[r2SCAN+D3(BJ)] monoclinic ZrSeTe (space group No. 12), two-dimensional crystal, 1L (remark: doubtful: the gap is so narrow that the bands may be crossed or inverted): computed bandgap energy = 0.12 eV
[HSE06] monoclinic SnHgCu2SeTe3 (space group No. 8), Br_Se, 1 of 4 replaced: density of states N(E) averaged over approximately EF ± 0.4 eV = 0.096 states/eV per atom
[rVV10] rhombohedral antimony tritelluride (space group R-3m, no. 166), Lu substituting for Sb, 1 out of 14: substitution energy = -2.66 eV
[r²SCAN] tetragonal Zn4RhZr5 (space group No. 123): lattice parameter a = 3.333 Å, c = 16.39 Å, crystal density = 7.484 g/cm3, mean nearest-neighbour distance = 2.864 Å, shortest interatomic distance = 2.838 Å
[PBEsol] orthorhombic NiPd2Te2 (space group No. 72): heat of formation = -0.34 eV atom⁻¹
[r²SCAN] orthorhombic Cd3Se2Te(0 1 0) surface (space group No. 44), 13.2 Å thick: electron affinity (EA) = 4.25 eV
[OFR2] Ba3Tm2O5Cl2 (space group I4/mmm), neutral Ba vacancy (12-fold site), 24-atom cell: M_tot per cell = 10 Bohr magnetons, largest on-site spin moment = 2.002 Bohr magnetons
[MS-PBEl] tetragonal Co2MnTi (space group No. 123) (remark: doubtful): magnetic moment = 1.26 μB/atom